{"compound": "IrTaNbO7", "space_group": "P1", "method": "r2SCAN+rVV10", "formation energy [eV per atom]": -2.33}
{"compound": "CrRu4Ga2Al", "space_group": "P4/mmm", "method": "r2SCAN", "formation energy [eV per atom]": -0.37}
{"compound": "Cu4FeGaRh4O11", "space_group": "P3m1", "method": "r2SCAN+U", "bulk modulus [GPa]": 188}
{"compound": "Fe4CoBe2Si", "space_group": "I4/mcm", "method": "r2SCAN", "bulk modulus [GPa]": 167}
{"compound": "CrTa9Nb2S6", "space_group": "Pma2", "system": "double counting: fixed, bands: pbesol, kelvin: 600", "method": "PBEsol+DMFT at 600 K with a fixed double counting, paramagnetic", "paramagnet's gap by DMFT [eV]": 0.0, "mass enhancement by DMFT": 1.14, "electronic heat capacity coefficient γ by DMFT, per formula unit [mJ/(mol K²)]": 33.8, "paramagnet's largest lasting local moment along one axis by DMFT [μB]": 0.66, "largest instantaneous local moment along one axis by DMFT [μB]": 2.14}
{"compound": "La2FeGe4", "space_group": "Amm2", "method": "PBEsol", "bulk modulus [GPa]": 79}
{"compound": "ZnMn3O4", "space_group": "Pmm2", "method": "r2SCAN+U", "magnetic moment [μB per atom]": 0.00}
{"compound": "Y5C", "space_group": "P63/mmc", "method": "r2SCAN", "remark": "the magnetic order is undecided", "largest atomic moment [μB]": 0.45, "magnetisation [T]": 0.03, "size of the spin polarisation at Fermi level [%]": 29}
{"compound": "Ca8La12Fe8AgC12Sb7", "space_group": "Fm-3m", "method": "r2SCAN", "magnetic moment [μB per atom]": 0.00}
{"compound": "SnMoO4", "space_group": "C2", "method": "r2SCAN", "volume [Å³ per atom]": 18.9}
{"compound": "Re2Si3", "space_group": "I4/mmm", "method": "r2SCAN", "magnetic moment [μB per atom]": 0.00}
{"compound": "ReSi18N30H11", "space_group": "P1", "method": "r2SCAN", "shear modulus [GPa]": 83}
{"compound": "Hf4FeC3P2", "space_group": "P21/m", "method": "r2SCAN", "density [g/cm³]": 10.70, "energy above competing phases [meV/atom]": 48, "cohesive energy [eV/atom]": 6.95, "states at Fermi level [per eV per atom]": 0.24}
{"compound": "MgMn2Rh2P4", "space_group": "Cmcm", "method": "r2SCAN+rVV10", "largest atomic moment [μB]": 3.79, "magnetisation [T]": 0.00, "size of the spin polarisation at Fermi level [%]": 0.00, "lead of parallel spins over the best other order [meV per magnetic atom]": -74}
{"compound": "Li2Fe2Ru2O9", "space_group": "P-3c1", "method": "r2SCAN", "largest atomic moment [μB]": 3.64, "magnetisation [T]": 0.00, "lead of parallel spins over the best other order [meV per magnetic atom]": -341}
{"compound": "InTa2N2", "space_group": "I4/mmm", "method": "r2SCAN", "volume [Å³ per atom]": 13.6}